Simulation summary

[DFT (PBEsol)] B2 AlPt in No. 221, neutral vacant Al site (Va(Al)), 32 atoms per supercell: DOS within ~0.4 eV of EF = 0.353 states/eV per atom
[DFT (PBEsol)] BiSnCuAu in No. 25, Pb-on-Sn substitution (Pb(Sn)) (next to 4 Au and 2 Cu), Pb doping level: 25%: DOS within ~0.4 eV of EF = 0.407 states/eV per atom
[revPBE] ZnLi in No. 123, neutral vacant Li site (Va(Li)), 32 atoms per supercell: DOS within ~0.4 eV of EF = 0.313 states/eV per atom
[DFT (PBEsol)] NbScC2 in No. 166, neutral vacant Nb site (Va(Nb)), 28 atoms per supercell: DOS within ~0.4 eV of EF = 0.349 states/eV per atom
[DFT (PBE)] L12 Au3Pt in No. 221, neutral Au-on-Pt antisite defect (Au(Pt)), 32 atoms per supercell (remark: doubtful): DOS within ~0.4 eV of EF = 0.373 states/eV per atom
[RPBE] Ti4HfN5 in No. 71: DOS within ~0.4 eV of EF = 0.437 states/eV per atom
[DFT (PBE)] indium in No. 225: DOS within ~0.4 eV of EF = 0.476 states/eV per atom
[DFT (PBEsol)] Zr5C2N3 in No. 166, Hf-on-Zr substitution (Hf(Zr)) (next to 6 N), Hf doping level: 20%: DOS within ~0.4 eV of EF = 0.249 states/eV per atom
[DFT (PBE)] BaPt5 in P6/mmm, Ag substituting for Pt (6-fold site), 6.67% Ag (remark: doubtful: the average over energy may be far from the value at the Fermi level itself, and can even change the other way): DOS within ~0.4 eV of EF = 0.715 states/eV per atom
[DFT (PBE)] TiHfN2 in No. 123, W-on-Hf substitution (W(Hf)), W doping level: 25%: DOS within ~0.4 eV of EF = 0.367 states/eV per atom
[DFT (PBE)] Mg2CaLi in No. 123: DOS within ~0.4 eV of EF = 0.618 states/eV per atom
[DFT (r2SCAN)] In4N2PSb in P1, neutral N vacancy (site 1 of 2), 32-atom cell: DOS within ~0.4 eV of EF = 0.148 states/eV per atom